chemisorbed O on 1 ML Pd/Au(111) by the mean of r²SCAN and BEEF-vdW -> ΔE_ads(O, θ = 1/4 ML) -1.31 eV, ΔE_ads(O, 1/4 → 1/2 ML) -0.955 eV, differential adsorption energy of oxygen on going from 1/2 to 1 monolayer 0.274 eV, Φ(1/4 ML) − Φ(clean) 0.52 eV, perpendicular stretch frequency ν_⊥ of O adatoms at 1/4 ML 381 cm^-1, swap energy of the two topmost layers of the oxygen-covered surface 0.32 eV per atom
O₂ on the Ir(111) surface strained by +10% with 3/4 monolayer of preadsorbed oxygen by PET-MAD (a learned potential) -> O₂ dissociation activation energy E_a 0.00 eV, E_ads(O₂, dissociative) -2.25 eV